Calculated properties

compound; symmetry; case; functional; remark; result
SiO2/Si(111); -; "Si atom (bonded to 4 Si at 2.31 to 2.54 Å; 2.5 Å from the defect's centre; 1.6 Å into the Si from the interface) at interstitial H (charge -1; 0.6 Å into the amorphous SiO2 from the interface) in a stack"; HSE06 ΔSCF; "atoms' shifts narrowly missed their lab check; one small model of the interface; the frozen core made Si's shifts 12% too large in test molecules"; core-level Si 2p binding-energy shift (relative to the same atom without the defect) -1.27 eV
diamond cubic Si; Fd-3m; Al on Si's site next to As on Si's site, charge 0, atom: Si with 3 Si at 2.34 to 2.35 Å and 1 Al at 2.41 Å, 2.4 Å from the defect; HSE06 ΔSCF on r2SCAN geometries; "such values missed their lab check; one k-point can split like atoms by about 0.3 eV; the frozen core may make Si's shifts 10 to 20% too large"; core-level Si 2p binding-energy shift (relative to the perfect crystal) -0.54 eV
nitrided SiO2 layer on the basal faces of 4H-SiC; -; "Si atom (bonded to 3 O at 1.61 to 1.64 Å and 1 Si at 2.57 Å; 1.3 Å from the defect's centre; 4.9 Å into the amorphous SiO2 from the interface at the Si face (0001) of 4H-SiC) at an O vacancy (charge 0; 4.6 Å into the amorphous SiO2 from the interface at the Si face (0001) of 4H-SiC) in a stack"; PBEsol ΔSCF on HSE06 geometries; "atoms' shifts narrowly missed their lab check; one small model of the interface; the frozen core made Si's shifts 12% too large in test molecules; includes this model's interface dipole"; "core-level Si 2p binding-energy shift (relative to the mean line inside the 4H-SiC without the defect) 2.00 eV; initial-state part of the Si 2p shift (relative to the mean line inside the 4H-SiC without the defect) 0.98 eV; final-state (screening) part of the Si 2p shift (relative to the mean line inside the 4H-SiC without the defect) 1.02 eV"